First-principles data

formula & space group & method & bulk modulus [GPa] \\
\hline
Ba$_{2}$ClGaO$_{3}$ & P4/nmm, #129 & MACE-MPA-0 (machine-learned potential) & 63 \\